## SrGa2O4 in Pnma, on the lattice of SrAl2O4
GGA-PBEsol results
remark: without LO-TO splitting
maximum zone-center phonon frequency (no LO-TO splitting): 677 1/cm

## ordered AlP0.5Sb0.5 in #160
GGA-PBEsol results
remark: without LO-TO splitting
maximum zone-center phonon frequency (no LO-TO splitting): 427 1/cm

## Ti2Cu2C (titanium copper carbide) in #166
MACE-MPA-0 (machine-learned potential) results
remark: without LO-TO splitting
maximum zone-center phonon frequency (no LO-TO splitting): 508 1/cm

## SnPbAuBr7 in P1
PET-MAD-S 1.6 (machine-learned potential) results
remark: without LO-TO splitting
maximum zone-center phonon frequency (no LO-TO splitting): 228 1/cm

## Pt3Ni2Au intermetallic in #123, at 10 GPa
GGA-PBEsol results
remark: without LO-TO splitting
maximum zone-center phonon frequency (no LO-TO splitting): 271 1/cm

## RbSbO2 in C2/c
GGA-PBEsol results
remark: without LO-TO splitting
maximum zone-center phonon frequency (no LO-TO splitting): 594 1/cm

## Cd2Hg2ZnSe5 (cadmium mercury zinc selenide) in #160, +2.4% biaxial strain in the (10-10) plane, other dimensions held
GGA-PBEsol results
remark: without LO-TO splitting
maximum zone-center phonon frequency (no LO-TO splitting): 200 1/cm

## Mo3Ir intermetallic in #223, at 2.5 GPa
HSE results
remark: without LO-TO splitting
maximum zone-center phonon frequency (no LO-TO splitting): 219 1/cm

## SiBiSe3 in #162
HSE06+D3 results
remark: without LO-TO splitting
maximum zone-center phonon frequency (no LO-TO splitting): 556 1/cm

## IrPTe in Pmn21
GGA-PBEsol results
remark: without LO-TO splitting
maximum zone-center phonon frequency (no LO-TO splitting): 415 1/cm

## Fe5Ru in C2/m
GGA-PBEsol results
remark: without LO-TO splitting
maximum zone-center phonon frequency (no LO-TO splitting): 320 1/cm

## Nb3B4 (niobium boride) in #71, -2.4% biaxial strain in the (100) plane, other dimensions held
r²SCAN results
remark: without LO-TO splitting
maximum zone-center phonon frequency (no LO-TO splitting): 831 1/cm